Simulation summary

formula, symmetry, system, method, remark, result
NaAcSbH, "P-6m2, No. 187", -, PBEsol, doubtful, mean clamped-ion dielectric constant 11.68; zero-frequency electronic refractive index (directional average) 3.418
GaB₂NSb₂, "P3m1, No. 156", -, HSE06, -, computed bandgap 0.0 eV
Cs₃Ag₂Br, "P4/mmm, No. 123", in the Cs₃Ag₂I lattice, SCAN0, -, computed minimum vertical band gap 2.238 eV
Rb3PSe4, I-43m, -, vdW-DF2, -, formation enthalpy -1.0 eV atom⁻¹
β-mercury sulfide, -, -, r2SCAN, -, largest normal-mode wavenumber at the simulation cell's Brillouin-zone center 158.1 cm^-1
LaAuZnAs2, P3m1, -, PBEsol, -, electronic density of states near the Fermi level (within about 0.2 eV) 0.061 states/eV per atom
Ni₁₀SnGe, "C2/m, No. 12", -, PBEsol, -, bulk modulus K 210 GPa
Pb4Cd2Se5Te, P-3m1, +1.5% biaxial strain in the (0001) plane, HSE06, -, cell parameter a 4.359 Å; lattice parameter c 20.71 Å; density 7.681 g/cc; average distance from each atom to its closest neighbor 3.028 Å; minimum first-shell distance around Te 3.050 Å; longest Te–X distance (X = first-shell neighbor) 3.050 Å
Fe₈B₃C, "P422, No. 89", -, r2SCAN, -, net magnetization 1.5 μB/atom
V₃Re, "Cmmm, No. 65", -, HSE06, -, electronic density of states near the Fermi level (within about 0.4 eV) 0.710 states/eV per atom
ZrTi₃N₄, "I4/mmm, No. 139", -, PET-MAD-S 1.6 (machine-learned potential), -, V/N 10 Å³/atom
Zr₄CN₃, "R-3m, No. 166", -, LDA, -, electronic density of states near the Fermi level (within about 0.2 eV) 0.290 states/eV per atom